DFT results

We ran DFT-r2SCAN on FeGe2Lu in Cmcm (ε_biax = -1.5% in the (001) plane) and found that its V/N is 17.0 Å3/atom.

When B2CoMo in Pnma is calculated with SevenNet-l3i5 (machine-learned potential) (remark: without LO-TO splitting), the maximum zone-center phonon frequency (no LO-TO splitting) is 863 1/cm.